Calculated properties

Tc4N (C2/m), (112) surface by r²SCAN -> E_vac − EF 4.91 eV
titanium ruthenium silicide (TiRu₆Si₅) (Cmmm), (132) facet by r²SCAN -> E_vac − EF 4.86 eV